DFT results

Within HSE06, BeCu2SiS4 (space group Aem2) is found to have a formation enthalpy of -0.74 eV atom⁻¹.
Within r²SCAN, AgSi2AsP2 (space group Cc) is found to have a formation enthalpy of -0.12 eV atom⁻¹.
TiS2 (space group P63/mmc) was studied in r2SCAN+D3(BJ), where its formation enthalpy equals -1.41 eV atom⁻¹. Measurements on TiS2 (hexagonal, P-3m1) find a formation enthalpy of -407.1 kJ/mol (298 K).
Within rev-vdW-DF2, TiMo2S2Se4 (space group P3m1) is found to have a formation enthalpy of -0.89 eV atom⁻¹.
Within AM05, AuNiO2 (space group C2/c) (remark: doubtful: it includes the strain energy of another functional's geometry) is found to have a formation enthalpy of -0.46 eV atom⁻¹.
Within LDA, ScV2 (space group P6/mmm) is found to have a formation enthalpy of 0.29 eV atom⁻¹.
Within MACE-MPA-0 (machine-learned potential), Pt2Ni3Pb4 (space group P3m1) is found to have a formation enthalpy of -0.04 eV atom⁻¹.
Within r2SCAN+SOC, Ti2NbGe2 (space group P4/mbm) is found to have a formation enthalpy of -0.68 eV atom⁻¹.